DFT results

Ca6AgIn in P-6m2, hexagonal by MACE-MPA-0 (machine-learned potential) (remark: without LO-TO splitting) → highest phonon wavenumber at q = 0 (without LO–TO splitting) 197 cm-1
antiperovskite Ca3SnO in Pm-3m by SevenNet-l3i5 (machine-learned potential) (remark: without LO-TO splitting) → highest phonon wavenumber at q = 0 (without LO–TO splitting) 283 cm-1